DFT results

Ta2CN [No. 156]; PBEsol; electronic DOS in a window of about ±0.2 eV centered on the Fermi energy 0.604 states/eV per atom; Fermi velocity averaged over the Fermi surface 3.634 10⁵ m/s
LiAg3I4 [No. 121], neutral interstitial Li (Li_i), 32 atoms per supercell, pure elements as reference; HSE06 (remark: doubtful: it includes the strain energy of another functional's geometry); ΔE_f 0.77 eV
LuAlHF5 [No. 107]; r²SCAN; E_form -3.46 eV per atom
HfTiSi [Pnma], (010) surface, 9.1 Å film; HSE06; theoretical E_gap 0.00 eV
(11-20)-oriented CsNdS2 surface [No. 166], film 4.2 angstroms in thickness; HLE17; electron affinity χ 5.12 eV
KLiZnTe2 [No. 12]; N12-SX; theoretical E_gap 2.38 eV
Nb3Mo3Al2C4 [P3m1], neutral Mo vacancy (site 1 of 3), 48-atom cell, from the pure elements; HSE06 (remark: doubtful: it includes the strain energy of another functional's geometry); ΔE_f 0.81 eV
VMn2Se3 [Pm], neutral Se vacancy (next to 3 Mn and 1 V), 24-atom cell; r²SCAN+rVV10; net spin magnetic moment per cell 0.001 μB; highest spin moment of any atom 4.076 μB